Calculated properties

trigonal SrMg₂H₆ (P3̄1m, No. 162), Ca replacing Mg (CaMg), substituted fraction x = 1/6
functional: SevenNet-0 (machine-learned potential)
substitutional energy: -0.5 eV

monoclinic Mg₅VO₆ (C2/m, No. 12)
functional: HSE06
computed largest spacing between adjacent energy levels near the Fermi level: 3.059 eV
computed E_LUMO − E_HOMO: 3.059 eV
maximum site-projected spin moment: 2.393 μ_B

Hf3TiAs4 (P3m1), (11-20) surface, 7.4 Å film
functional: HSE06
computed energy gap: 0.0 eV

monoclinic Mo₃SiGe₅ (C2, No. 5)
functional: vdW-DF3-opt1
mean atomic volume: 15 Å³/atom

Zr2AgAl2 (P4/mbm)
functional: SevenNet-l3i5 (machine-learned potential)
remark: doubtful: it relaxed to a cell whose proportions differ from the given one's by over 8%; without LO-TO splitting
highest-frequency Γ mode without LO–TO splitting: 372 cm-1

monoclinic In₃AlGaPAs₄ (C2, No. 5)
functional: GGA-PBEsol
remark: doubtful: the gap is so narrow that the bands may be inverted
hole eff. mass (directional harmonic avg.): 0.058 m_0

PtPd2Ni4 (R3m)
functional: GGA-PBEsol
unit-cell parameter a: 2.642 Å
lattice parameter c: 43.51 Å

tetragonal Sr₃Au₂Sn (P4/mmm, No. 123), (110) face, slab thickness = 8.0 Å
functional: GGA-PBEsol
surface energy per unit area: 0.6 J/m2